Formula	Space group	experimental value	Method	Result
TiGeO4	#65	-	r2SCAN	atomic volume 9.9 Å³ per atom
dimorphite (tetraarsenic trisulfide)	#62	-	r2SCAN+rVV10	formation enthalpy -0.12 eV per atom
Ruddlesden-Popper Sr3Cr2O7	-	-	r2SCAN	maximum on-site magnetic moment 1.59 Bohr magnetons; spontaneous magnetization 0.00 T; absolute DOS spin polarization at E_F 0.00 %
(111) fluorite-type barium fluoride surface	-	surface energy = 0.28 J/m² (single crystal, (111) face, low temperature, cleavage)	r2SCAN+rVV10	E_surf 0.43 J/m^2
Mg2FeO2(BO3)	Pbam	-	r2SCAN+U	calculated bandgap 2.02 eV
wurtzite magnesium telluride	-	formation enthalpy = -209.3 kJ/mol (wurtzite, 298 K)	r2SCAN+rVV10	formation enthalpy -1.03 eV per atom
Sc2SnC	P63/mmc	-	r2SCAN+rVV10	net magnetic moment μ 0.00 μ_B/atom
beta-NaFeO2-type magnesium silicon nitride	-	-	r2SCAN	−ΔE_rxn for O2 uptake 6.92 eV per molecule; gravimetric O2 uptake in the first step 19.9 %